First-principles data

Crystal; Case; Functional; Remark; Result
hexagonal MoSi₂(101̄1), Si termination, with H in a subsurface interstitial site; 1.4 H atoms/nm², most stable site up to 2.15 Å deep; BEEF-vdW on rescaled rev-vdW-DF2 geometries; the same calculation in rev-vdW-DF2 missed its lab check on pure metals; "absorption energy (H taken from gaseous ½ H2, negative if exothermic) 0.80 eV; energy relative to H on the surface 1.14 eV"
subsurface interstitial H under the Al-terminated γ-TiAl(110) surface; indices of the four-atom cell, 1.5 H atoms/nm², most stable site 2.15 to 5 Å deep; BEEF-vdW on rescaled rev-vdW-DF2 geometries; the same calculation in rev-vdW-DF2 missed its lab check on pure metals; "absorption energy (H taken from gaseous ½ H2, negative if exothermic) 0.08 eV; energy relative to H on the surface 0.46 eV"
interstitial P atom just below the stepped (211) surface of iridium; 1.4 P atoms/nm², most stable site up to 2.15 Å deep; r2SCAN+rVV10 on rescaled rev-vdW-DF2 geometries; "the same calculation in rev-vdW-DF2 missed its lab check on pure metals; a host atom moved far off its site; metastable, as a structure with a displaced host atom lies lower"; "absorption energy (P taken from gaseous PH3 minus 3/2 H2, negative if exothermic) -0.22 eV; energy relative to P on the surface 2.65 eV"